Formula	Case	Method	Remark	Result
Mg on Ga's site near the interface of amorphous SiO2 on amorphous InGaZnO4 (model 2)	3.9 Å into the a-InGaZnO4 from interface 1	DFT (r2SCAN)	one site in one model; the same calculation in HSE06 missed its lab check	(+1/-1) charge transition level above the a-InGaZnO4 VBM 0.48 eV
near-interface O vacancy with added NH, for a-Al2O3 on a-InGaZnO4	5.1 Å into the a-Al2O3 from interface 1	hybrid DFT (HSE06)	one site in one model; a metastable level; the glass itself may hold the carrier; the passivant doesn't stay bonded at the defect; this method missed its lab check	(+2/+1) charge transition level above the a-InGaZnO4 VBM 1.66 eV; (+1/0) charge transition level above the a-InGaZnO4 VBM 0.56 eV